Calculations on CrMoAs2 (010) [No. 26] (thickness t = 12.5 Å) with LDA yield a work function φ of 3.79 eV.
With PBEsol, we obtain for Mg3Y3PdCuAl [P3] a mean density of states in a window of roughly ±0.4 eV centred on E_F of 0.739 states/eV per atom.
With PBEsol, we obtain for FrMnF3 [No. 221] a largest local magnetic moment (spin contribution) of 4.357 μB.
Calculations on the point defect Ni_Ir in Y5Ir3 [No. 193] (1 of 12 replaced) with PBEsol yield a mean density of states in a window of roughly ±0.4 eV centred on E_F of 0.724 states/eV per atom.
With PBEsol, we obtain for the point defect H_i^{0} in Mg12RhIn3 [No. 123] (32-atom simulation cell, with respect to the elemental phases) a defect formation energy of -0.07 eV.
With B3LYP, we obtain for the point defect Cd_i^{0} in ordered Mg0.5Cd0.5Se0.75Te0.25 [No. 8] (cell size N_atoms = 32) a calculated energy gap between occupied and unoccupied states of 1.329 eV.
With PBEsol, we obtain for Te substituting for Cl (next to 1 Mn) in Fr2MnCl4 [I4/mmm] (1 in 16) a net spin magnetization integrated over the cell of 1 μB and a largest local magnetic moment (spin contribution) of 4.343 μB.
With r2SCAN, we obtain for the point defect v_In^{0} (site 3 of 3) in In3Al2N3P2 [No. 8] (cell size N_atoms = 30) a net spin magnetization integrated over the cell of 1 μB and a largest local magnetic moment (spin contribution) of 0.482 μB.
With PBEsol+DMFT, we obtain for Sc2Ni12P7 [No. 174] a long-time d-shell moment in the paramagnet (maximum over sites) of 0.064 μB and a max. d-shell μ_inst of 1.005 μB.
With r2SCAN+rVV10, we obtain for NiB (110) [No. 141] (thickness t = 6.2 Å) a mean density of states in a window of roughly ±0.2 eV centred on E_F of 0.428 states/eV per atom.
With HSE06, we obtain for AuAgSb (110) [No. 216] (thickness t = 13.6 Å) a calculated bandgap of 0.00 eV.
With PBEsol, we obtain for the (010) surface of Pb3S2Te [C2/c] (6.5 Å film) a surface energy of 0.50 J m⁻².
Calculations on the point defect Sr_Np in NpAl2 [No. 227] (x_Sr = 25%) with r2SCAN yield a mean density of states in a window of roughly ±0.4 eV centred on E_F of 0.644 states/eV per atom, a spin polarization near E_F of 31.55 %, a net spin magnetization integrated over the cell of 13.32 μB and a largest local magnetic moment (spin contribution) of 4.053 μB.
Calculations on RhPt2Bi4 [No. 12] with PBEsol yield a lowest optical-branch frequency at the BZ center (negative for an imaginary mode) of 43.76 cm⁻¹.
With PBEsol, we obtain for Mo2RhNi (110) [No. 47] (thickness t = 8.8 Å) a work function φ of 5.02 eV.
Calculations on the point defect Rb_Ba in Ba2ZnSi2O7 [No. 15] (x_Rb = 12.5%) with r2SCAN+rVV10 yield a net spin magnetization integrated over the cell of 1 μB and a largest local magnetic moment (spin contribution) of 0.118 μB.
With r2SCAN, we obtain for a neutral O interstitial in Mg2YPd3 [P4/mmm] (24-atom cell) a maximum host-atom displacement of 0.376 Å.
With r2SCAN, we obtain for YCu2Zn [Pnma] a unit-cell edge length a of 6.892 Å, a b lattice parameter of 4.111 Å and a c lattice constant of 9.358 Å.
Calculations on a neutral Cu-on-W antisite (site 2 of 3) in W4IrCuAl10 [P4/mmm] (32-atom cell, from the pure elements) with MS-PBEl (remark: doubtful: it includes the strain energy of another functional's geometry) yield a defect formation energy of -0.43 eV.
With HSEsol, we obtain for La4Cu2O [No. 139] a mean density of states in a window of roughly ±0.4 eV centred on E_F of 0.651 states/eV per atom.
Calculations on the point defect v_Ni^{0} (next to 9 Ni and 1 P) in LaNi8P2 [No. 12] (33-atom simulation cell, with respect to the elemental phases) with r2SCAN+rVV10 yield a defect formation energy of 1.53 eV.
Calculations on ordered Hf0.5Ti0.5Au [No. 12] with PBEsol yield a mean density of states in a window of roughly ±0.4 eV centred on E_F of 0.869 states/eV per atom, a spin polarization near E_F of 12.71 %, an arithmetic mean of the Voigt and Reuss shear moduli of 39.99 GPa, a Young's modulus (Voigt–Reuss–Hill average) of 110.7 GPa, a frequency of the highest optical mode at Γ in the computed cell of 246.8 cm⁻¹ and a largest local magnetic moment (spin contribution) of 0.768 μB.
Calculations on NiAl2 (100) [No. 139] (thickness t = 4.0 Å) with HSE06 yield a mean density of states in a window of roughly ±0.2 eV centred on E_F of 0.479 states/eV per atom.
With HSEsol, we obtain for a (001) slab of NaSbS2 (~11 Å thick) a calculated bandgap of 0.80 eV.
Calculations on CrRh3 [No. 187] with r2SCAN yield a cell volume per atom of 13.2 Å³ per atom.
Calculations on Pb4CdSTe4 [No. 166] with PBEsol (remark: without LO-TO splitting) yield an ω_max(Γ) of 185 cm⁻¹.
With HSE06, we obtain for Pd4AgO8 [No. 12] a mean density of states in a window of roughly ±0.4 eV centred on E_F of 0.417 states/eV per atom.
With r2SCAN, we obtain for the (010) surface of Nb5Ge [Cmmm] (6.8 Å film) a calculated bandgap of 0.00 eV.
With LDA, we obtain for the point defect As_Se (site 1 of 3) in ordered WS0.5Se1.5 [No. 25] (1 of 12 replaced) (remark: doubtful: the moment doesn't fit the electron count, so bands are partly filled on this k-mesh) a net spin magnetization integrated over the cell of 0.643 μB and a largest local magnetic moment (spin contribution) of 0.077 μB.
Calculations on the (110) surface of FeRh5Pt4 [P4/mmm] (7.7 Å film) with PBEsol (remark: not the ground state) yield a mean nearest-neighbour (NN) spacing of 2.621 Å, a slab thickness between the outermost nuclei of 5.665 Å and a separation of the closest pair of atoms of 2.487 Å.
Calculations on Ir2CuNi [Pmm2] with r2SCAN yield a cell volume per atom of 12.9 Å³ per atom.
Calculations on the (110) surface of MnNiN2 [I-42d] (9.0 Å film) with rev-vdW-DF2 (remark: doubtful: it includes the strain energy of another functional's geometry) yield a surface energy of 1.60 J m⁻².